First-principles data

According to r2SCAN, gallium dissolved at low concentration in ε-Cu$_{3}$Sn (space group Pmmn) (remark: it replaces Sn; with a chemical potential of 0.0 eV for the replaced atom) has a heat of solution from its element of -0.37 eV.
According to r2SCAN, yttrium dissolved at low concentration in orthorhombic WFe$_{2}$P$_{12}$ (space group Pbcn) (remark: it replaces W; with a chemical potential of -1.56 eV for the replaced atom) has a heat of solution from its element of -1.26 eV.